Computed values

Formula  Case  Functional  Remark  Result
4H-SiC(0001), with one H on each top Si atom, after replacing 6.1 H per nm² by I  reaction H(surface) + HI(g) → I(surface) + H2(g), 0.98 nm² cell  RPBE//r2SCAN+rVV10  r2SCAN+rVV10 missed its lab check on metals; on the hexagonally stacked one of this polytype's two terraces  mean reaction energy (from zero up to this coverage) 0.08 eV; mean reaction energy (from 3.1 per nm² up to this coverage) 0.55 eV
diamond(100)-(2×1), with one H on each dimer atom, after replacing 4.0 H per nm² by F  reaction H(surface) + 1/2 F2(g) → F(surface) + 1/2 H2(g), 1.01 nm² slab cell  rev-vdW-DF2//r2SCAN+rVV10  r2SCAN+rVV10 missed its lab check on metals  mean reaction energy (from zero up to this coverage) -2.07 eV
initially clean NbN(100) after adsorption of 1.3 H atoms per nm²  reaction 1/2 H2(g) → H(surface), 0.78 nm² slab cell  rev-vdW-DF2//r2SCAN+rVV10  not checked against measurements  mean reaction energy (from zero up to this coverage) 0.05 eV
initially clean ZrN(100) after adsorption of 2.4 O atoms per nm²  reaction 1/2 O2(g) → O(surface), 0.84 nm² slab cell  r2SCAN+rVV10  not checked against measurements; a rebuilt layer, which a real surface needn't reach  mean reaction energy (from zero up to this coverage) -3.68 eV; mean reaction energy (from 1.2 per nm² up to this coverage) -3.72 eV
initially bare W(110), after adsorbing 4.7 I per nm²  reaction 1/2 I2(g) → I(surface), 0.85 nm² cell  r2SCAN+rVV10  this method missed its lab check  mean reaction energy (from zero up to this coverage) -2.72 eV; mean reaction energy (from 3.5 per nm² up to this coverage) -2.69 eV
pristine rutile GeO2(110) after adsorption of 8.4 HBr/nm²  reaction HBr(g) → HBr(surface, split or whole), 1.07 nm² slab cell  RPBE//r2SCAN+rVV10  not checked against measurements; a rebuilt layer, which a real surface needn't reach; sensitive to the slab's thickness  mean reaction energy (from zero up to this coverage) -0.45 eV; mean reaction energy (from 5.6 per nm² up to this coverage) -0.82 eV
initially bare tetragonal SrTiO3(001), TiO2-ended, after replacing 9.9 O per nm² by S  reaction O(surface) + H2S(g) → S(surface) + H2O(g), 1.21 nm² slab cell  r2SCAN+rVV10  not checked against measurements; a rebuilt layer, which a real surface needn't reach  mean reaction energy (from zero up to this coverage) 0.16 eV; mean reaction energy (from 7.4 per nm² up to this coverage) 0.14 eV
restructured C54 TiSi2(001) with 11.5 S nm⁻² adsorbed on the initially bare surface  reaction S(g) → S(surface), 1.57 nm² slab cell  RPBE//r2SCAN+rVV10  not checked against measurements; a rebuilt layer, which a real surface needn't reach  mean reaction energy (from zero up to this coverage) -4.00 eV
Ir(100) slab, initially bare, with F surface coverage of 20.4 atoms per square nanometre  reaction 1/2 F2(g) → F(surface), 1.18 nm² slab cell  r2SCAN+rVV10  this method missed its lab check; a rebuilt layer, which a real surface needn't reach  mean reaction energy (from zero up to this coverage) -2.44 eV; mean reaction energy (from 13.6 per nm² up to this coverage) -1.87 eV
initially bare α-Al2O3(0001), after replacing 5.1 O per nm² by S  reaction O(surface) + H2S(g) → S(surface) + H2O(g), 1.37 nm² cell  HSE06//r2SCAN+rVV10  not checked against measurements; a rebuilt layer, which a real surface needn't reach  mean reaction energy (from zero up to this coverage) 0.54 eV; mean reaction energy (from 2.9 per nm² up to this coverage) 0.57 eV
clean (111) surface of Cu2O following HBr adsorption to a coverage of 0.8 molecules/nm²  reaction HBr(g) → HBr(surface, split or whole), 1.24 nm² slab cell  HSE06//r2SCAN+rVV10  not checked against measurements; a rebuilt layer, which a real surface needn't reach  mean reaction energy (from zero up to this coverage) -1.70 eV
α-quartz SiO2(10-10) with 7.6 vicinal silanols per nm², after replacing 7.6 OH per nm² by F  reaction OH(surface) + 1/2 F2(g) → F(surface) + 1/2 O2(g) + 1/2 H2(g), 1.31 nm² slab cell  RPBE//r2SCAN+rVV10  not checked against measurements  mean reaction energy (from zero up to this coverage) -0.62 eV
(100) face of cubic TaN carrying 20.8 adsorbed hydrogen atoms per nm², with no adsorbates beforehand  reaction 1/2 H2(g) → H(surface), 0.77 nm² slab cell  r2SCAN+rVV10  not checked against measurements; a rebuilt layer, which a real surface needn't reach; r2SCAN+rVV10's magnetism here may be an artefact; the slab may be too thin; the starting surface has a lower form  mean reaction energy (from zero up to this coverage) -0.48 eV; mean reaction energy (from 15.6 per nm² up to this coverage) -0.57 eV
Ru(10-10) slab, initially bare, with H surface coverage of 6.5 atoms per square nanometre  reaction H(g) → H(surface), 0.92 nm² slab cell  RPBE//r2SCAN+rVV10  r2SCAN+rVV10 missed its lab check; its electronic state is in doubt; r2SCAN+rVV10's magnetism here may be an artefact  mean reaction energy (from zero up to this coverage) -2.73 eV
AlN(10-10) with one F on each top Al and one H on each top N, after 3.2 N per nm² are each replaced by 3 F  reaction N(surface) + 3 HF(g) → 3 F(surface) + NH3(g), 0.93 nm² slab cell  RPBE//r2SCAN+rVV10  not checked against measurements; a rebuilt layer, which a real surface needn't reach  mean reaction energy (from 2.2 per nm² up to this coverage) -2.57 eV
Br-for-NH2 exchanged GaN(10-10) at 2.0 per nm², with one NH2 on each top Ga and one H on each top N before the exchange  reaction NH2(surface) + 1/2 Br2(g) → Br(surface) + 1/2 N2(g) + H2(g), 0.99 nm² slab cell  RPBE//r2SCAN+rVV10  not checked against measurements  mean reaction energy (from zero up to this coverage) -0.75 eV
fluorinated anatase-phase TiO2(001) with 4.7 nm⁻² terminal F, after adsorbing 0.8 nm⁻² of HF  reaction HF(g) → HF(surface, split or whole), 1.28 nm² slab cell  RPBE//r2SCAN+rVV10  not checked against measurements; a rebuilt layer, which a real surface needn't reach  mean reaction energy (from zero up to this coverage) -0.30 eV
O adsorbed at 17.7 per nm² on H-terminated Ge(110) (one H on each top Ge)  reaction H2O(g) → O(surface) + H2(g), 1.36 nm² slab cell  rev-vdW-DF2//r2SCAN+rVV10  r2SCAN+rVV10 missed its lab check on metals; a rebuilt layer, which a real surface needn't reach  mean reaction energy (from zero up to this coverage) -0.20 eV
bare ZrO2(001) (monoclinic, rearranged, 5.6 O replaced per nm², 2 Cl added per O removed)  reaction O(surface) + 2 HCl(g) → 2 Cl(surface) + H2O(g), 1.07 nm² slab cell  rev-vdW-DF2//r2SCAN+rVV10  not checked against measurements; a rebuilt layer, which a real surface needn't reach  mean reaction energy (from zero up to this coverage) -1.23 eV; mean reaction energy (from 2.8 per nm² up to this coverage) -0.75 eV
initially bare rutile SnO2(110), after replacing 1.6 O per nm² by S  reaction O(surface) + 1/2 S2(g) → S(surface) + 1/2 O2(g), 1.29 nm² slab cell  HSE06//r2SCAN+rVV10  not checked against measurements; sensitive to the slab's thickness  mean reaction energy (from zero up to this coverage) 0.95 eV
Cu(100) slab, initially bare, with F surface coverage of 23.7 atoms per square nanometre  reaction F(g) → F(surface), 1.01 nm² slab cell  rev-vdW-DF2//r2SCAN+rVV10  r2SCAN+rVV10 missed its lab check; a rebuilt layer, which a real surface needn't reach  mean reaction energy (from zero up to this coverage) -3.69 eV
N adsorbed on clean Si(100)-p(2×2) with tilted dimers, 6.8 atoms/nm²  reaction 1/2 N2(g) → N(surface), 1.18 nm² slab cell  r2SCAN+rVV10  this method missed its lab check on metals; a rebuilt layer, which a real surface needn't reach  mean reaction energy (from zero up to this coverage) -1.41 eV; mean reaction energy (from 3.4 per nm² up to this coverage) -1.37 eV